First-principles data

r2SCAN gives NiHf2N2 in I4/mmm, No. 139 an interband ε2 (0.5 eV) of 20, an interband ε2 (0.75 eV) of 13, an interband ε2 (1 eV) of 9.4, an interband ε2 (1.25 eV) of 8.3, an interband ε2 (1.5 eV) of 7.2 and an interband ε2 (2 eV) of 7.8. r2SCAN+rVV10 gives Rb2TcI4Cl2 in C2/m, No. 12 a formation energy of -1.19 eV per atom. r2SCAN gives La2PdGa3Ge4 in P-4m2, No. 115 a formation energy of -0.54 eV per atom. r2SCAN gives BaAu4Al8Ge in P4mm an electrons per atom (filled shells, Ba 5p) of 5.9, a band centre from the Fermi level (filled shells, Ba 5p) of -13.55 eV, an electrons per atom (filled shells, Au 5d) of 9.5, a band centre from the Fermi level (filled shells, Au 5d) of -6.06 eV, an electrons per atom (filled shells, Al 3p) of 2.2 and a band centre from the Fermi level (filled shells, Al 3p) of -3.81 eV. r2SCAN gives SrNiAsH in P4/nmm, No. 129 a states at the Fermi level of 0.42 per eV per atom. r2SCAN gives Li3Mg2BrO6 in C2/m, No. 12 an electrons per atom (filled shells, Br 4p) of 2.6, a band centre from the valence band top (filled shells, Br 4p) of -7.09 eV, an electrons per atom (filled shells, O 2p) of 5.1 and a band centre from the valence band top (filled shells, O 2p) of -2.71 eV. HSE06 gives YCrF6 in Fm-3m, No. 225 a sizes of the largest moments within atomic spheres (Cr) of 2.43 μB. r2SCAN gives La2Rh3Bi2 in I213 an electrons per atom (filled shells, La 5d) of 2.0, a band centre from the Fermi level (filled shells, La 5d) of -2.51 eV, an electrons per atom (filled shells, La 4f) of 0.2, a band centre from the Fermi level (filled shells, La 4f) of -1.92 eV, an electrons per atom (filled shells, Rh 4d) of 8.4 and a band centre from the Fermi level (filled shells, Rh 4d) of -2.31 eV.